First-principles data

r2SCAN+rVV10 run on SrBaSb [P4/nmm, tetragonal] finished: elastic stiffness C11 = 51.8 GPa, elastic stiffness C12 = 18.3 GPa, elastic stiffness C13 = 13.2 GPa, elastic stiffness C33 = 65.9 GPa, elastic stiffness C44 = 14.8 GPa, elastic stiffness C66 = 29.3 GPa
DFT (r2SCAN) run on In2Sr2O5 [C2/m, monoclinic] finished: elastic stiffness C11 = 195 GPa, elastic stiffness C12 = 116 GPa, elastic stiffness C13 = 54.2 GPa, elastic stiffness C22 = 199 GPa, elastic stiffness C23 = 104 GPa, elastic stiffness C33 = 205 GPa
r2SCAN+rVV10 run on C14H8CuN6O2 [P-1, triclinic] finished: elastic stiffness C44 = 4.6 GPa, elastic stiffness C55 = 6.3 GPa, elastic stiffness C66 = 15.8 GPa, elastic stiffness C14 = 4.0 GPa, elastic stiffness C15 = -0.1 GPa, elastic stiffness C16 = -5.8 GPa
DFT (r2SCAN) run on Au6Ca2Si [Fm-3m, cubic] (remark: elastically unstable) finished: elastic stiffness C11 = 128 GPa, elastic stiffness C12 = 74.7 GPa, elastic stiffness C44 = -5.2 GPa
DFT (r2SCAN) run on In3RhMgCa [Pmma, orthorhombic] finished: elastic stiffness C11 = 102 GPa, elastic stiffness C12 = 52.4 GPa, elastic stiffness C13 = 36.1 GPa, elastic stiffness C22 = 75.6 GPa, elastic stiffness C23 = 52.6 GPa, elastic stiffness C33 = 106 GPa
DFT (r2SCAN) run on Fe4AlSi3 [P4/mmm] finished: elastic stiffness C11 = 481 GPa, elastic stiffness C12 = 155 GPa, elastic stiffness C13 = 148 GPa, elastic stiffness C33 = 476 GPa, elastic stiffness C44 = 163 GPa, elastic stiffness C66 = 169 GPa
DFT (r2SCAN) run on Sc5TeSe5 [C2/m, monoclinic] finished: elastic stiffness C46 = -1.2 GPa
DFT (r2SCAN) run on Y4AsP2 [Cmcm] finished: elastic stiffness C11 = 155 GPa, elastic stiffness C12 = 53.6 GPa, elastic stiffness C13 = 38.4 GPa, elastic stiffness C22 = 129 GPa, elastic stiffness C23 = 57.8 GPa, elastic stiffness C33 = 135 GPa
r2SCAN+U run on V2O3F3 [P1, triclinic] finished: elastic stiffness C44 = 51.0 GPa, elastic stiffness C55 = 46.0 GPa, elastic stiffness C66 = 52.2 GPa, elastic stiffness C14 = -15.8 GPa, elastic stiffness C15 = 6.8 GPa, elastic stiffness C16 = -4.6 GPa
DFT (r2SCAN) run on Au3Pd4Fe2 [C2/m, monoclinic] finished: elastic stiffness C44 = 48.7 GPa, elastic stiffness C55 = 52.8 GPa, elastic stiffness C66 = 39.0 GPa, elastic stiffness C15 = 19.5 GPa, elastic stiffness C25 = 21.5 GPa, elastic stiffness C35 = -23.9 GPa
DFT (r2SCAN) run on SnPdMg6 [P4/mmm, tetragonal] finished: elastic stiffness C11 = 86.1 GPa, elastic stiffness C12 = 33.7 GPa, elastic stiffness C13 = 47.0 GPa, elastic stiffness C33 = 73.1 GPa, elastic stiffness C44 = 33.3 GPa, elastic stiffness C66 = 34.8 GPa
r2SCAN+rVV10 run on Sr3TeSe2 [Immm] finished: elastic stiffness C44 = 19.7 GPa, elastic stiffness C55 = 43.9 GPa, elastic stiffness C66 = 20.2 GPa
r2SCAN+rVV10 run on C22H24N2NiO8 [P-1, triclinic] finished: elastic stiffness C45 = -13.0 GPa, elastic stiffness C46 = 6.0 GPa, elastic stiffness C56 = -13.9 GPa
DFT (r2SCAN) run on Ag3CuF7 [Cm] finished: elastic stiffness C11 = 110 GPa, elastic stiffness C12 = 50.7 GPa, elastic stiffness C13 = 55.1 GPa, elastic stiffness C22 = 78.0 GPa, elastic stiffness C23 = 63.1 GPa, elastic stiffness C33 = 89.3 GPa
DFT (r2SCAN) run on Al8CuIr2 [Immm, orthorhombic] finished: elastic stiffness C44 = 80.6 GPa, elastic stiffness C55 = 105 GPa, elastic stiffness C66 = 35.0 GPa
r2SCAN+U run on VK2F5 [Immm, orthorhombic] finished: elastic stiffness C11 = 132 GPa, elastic stiffness C12 = 39.7 GPa, elastic stiffness C13 = 21.3 GPa, elastic stiffness C22 = 63.7 GPa, elastic stiffness C23 = 16.5 GPa, elastic stiffness C33 = 56.6 GPa
DFT (r2SCAN) run on Y2ScRu2 [Immm] finished: elastic stiffness C44 = 26.0 GPa, elastic stiffness C55 = 44.9 GPa, elastic stiffness C66 = 22.3 GPa
DFT (r2SCAN) run on PrRbHP3O10 [P-1, triclinic] finished: elastic stiffness C11 = 110 GPa, elastic stiffness C12 = 22.6 GPa, elastic stiffness C13 = 25.4 GPa, elastic stiffness C22 = 52.0 GPa, elastic stiffness C23 = 23.2 GPa, elastic stiffness C33 = 75.9 GPa
DFT (r2SCAN) run on Al2Ag2Se3S [C2, monoclinic] finished: elastic stiffness C44 = 25.2 GPa, elastic stiffness C55 = 14.7 GPa, elastic stiffness C66 = 26.8 GPa, elastic stiffness C15 = -9.1 GPa, elastic stiffness C25 = -0.1 GPa, elastic stiffness C35 = -0.2 GPa
DFT (r2SCAN) run on Al2Ti5C3 MAX phase finished: elastic stiffness C11 = 356 GPa, elastic stiffness C12 = 73.2 GPa, elastic stiffness C13 = 67.0 GPa, elastic stiffness C33 = 307 GPa, elastic stiffness C44 = 124 GPa, elastic stiffness C14 = 0.1 GPa
DFT (r2SCAN) run on AlPt5 [Cmmm, orthorhombic] finished: elastic stiffness C44 = 96.6 GPa, elastic stiffness C55 = 103 GPa, elastic stiffness C66 = 98.7 GPa
r2SCAN+rVV10 run on MnMg4Se5 [I-4, tetragonal] finished: elastic stiffness C11 = 69.5 GPa, elastic stiffness C12 = 40.2 GPa, elastic stiffness C13 = 45.6 GPa, elastic stiffness C33 = 64.0 GPa, elastic stiffness C44 = 24.4 GPa, elastic stiffness C66 = 18.9 GPa
r2SCAN+U run on tavorite vanadium fluorophosphate finished: elastic stiffness C11 = 301 GPa, elastic stiffness C12 = 69.5 GPa, elastic stiffness C13 = 94.8 GPa, elastic stiffness C22 = 74.9 GPa, elastic stiffness C23 = 19.0 GPa, elastic stiffness C33 = 175 GPa
DFT (r2SCAN) run on raspite-type lead tungsten oxide finished: elastic stiffness C11 = 74.3 GPa, elastic stiffness C12 = 40.7 GPa, elastic stiffness C13 = 42.2 GPa, elastic stiffness C22 = 120 GPa, elastic stiffness C23 = 36.9 GPa, elastic stiffness C33 = 113 GPa